First-principles data

| crystal | space group | system | theory | result | lab value |
|---|---|---|---|---|---|
| ordered CuGa0.5Al0.5S2 | I-4 | - | HSE06+D3 | atomic volume 18.1 A^3/atom | - |
| Mg2Cd2Te3S | C2 | - | r²SCAN+rVV10 | bulk modulus 45 GPa | - |
| La3NbO7 | Cmcm | (101) face | r²SCAN | γ_surf 0.88 J/m2 | - |
| Dy2MgSe4 spinel | - | - | r²SCAN | formation energy -1.99 eV atom⁻¹ | - |
| Lu7GaW8O32 | C2 | - | r²SCAN+U | atomic volume 11.7 A^3/atom | - |
| Na8Si7O18 | R-3m | - | r²SCAN (on a learned potential's structures, which DFT didn't relax again where its forces were small, with any size correction from that potential's own relaxations) | copper interstitial migration energy along the most favorable pathway 1.611 eV | - |
| Fe8Al2Si | C2/m | - | r²SCAN | magnetization M 1.79 μ_B/atom | - |
| SrIn2S4 | Imma | - | r²SCAN | formation energy -1.15 eV atom⁻¹ | - |
| Ag2CdSnSe2S2 | C2 | - | r²SCAN+rVV10 | bulk modulus 55 GPa | - |
| Ca8La8Mn7Fe8ZrO48 | P1 | - | HSE06 | formation energy -2.60 eV atom⁻¹ | - |
| CuAu-ordered Ga0.5Al0.5As | - | - | HSE06 | theoretical minimum direct energy gap 1.97 eV; theoretical SOC-corrected band gap 1.76 eV | - |
| MoCr2 | Fd-3m | - | r²SCAN | formation energy 0.30 eV atom⁻¹ | - |
| NiMn31N32 | I4/mmm | - | r²SCAN | formation energy -0.56 eV atom⁻¹ | - |
| PrPd2Cu2Ag | Imm2 | - | r²SCAN | crystal density 9.64 g cm⁻³; E_compound − E_competing phases -32 meV per atom; electronic density of states at the Fermi level N(E_F) 0.25 per eV per atom | - |
| SbAsTeSe2 | R3m | (11-20) face | r²SCAN+rVV10 | γ_surf 0.48 J/m2 | - |
| fcc Pt | - | (110) face | r²SCAN | γ_surf 1.90 J/m2 | Pt (Fm-3m): mean surface energy 2.28 J/m² (polycrystal) |